When O<sub>i</sub> in 4H-SiC (#186) (4H polytype, charge +1, spin 1/2, about Cs symmetry, nucleus: C with 1 O at 1.39 Å and 2 Si at 1.81 Å, with the most spin) is calculated with r2SCAN on HSE06 geometries (remark: in a test radical the isotropic part was over 25% off the all-electron value), the isotropic ¹³C hyperfine coupling a is 130 MHz and the axial ¹³C hyperfine coupling b (A∥ = a + 2b) is 72.3 MHz.